Simulation summary

gaseous SiMe2(NC4H8), name: dimethyl(pyrrolidino)silicon by ωB97M-V//ωB97X-D3(BJ) => Si 3p AO contribution to the excess-electron MO (optimized anion) 60 %, Si 3s AO contribution to the excess-electron MO (optimized anion) 20 %, C 2p AO contribution to the excess-electron MO (optimized anion) 7 %, H 1s AO contribution to the excess-electron MO (optimized anion) 6 %, √⟨r²⟩ of the excess-electron orbital at the anion's equilibrium structure 1.9 Å